Simulation summary

Compound; Symmetry; Theory; Result
K3InO3; P-1; r2SCAN; "mean Bader charge (K) 0.82 e; mean Bader charge (In) 1.65 e; mean Bader charge (O) -1.37 e"
BaSrPb2Br8; Pmmm; r2SCAN+rVV10; "mean Bader charge (Ba) 1.57 e; mean Bader charge (Sr) 1.62 e; mean Bader charge (Pb) 1.27 e; mean Bader charge (Br) -0.72 e"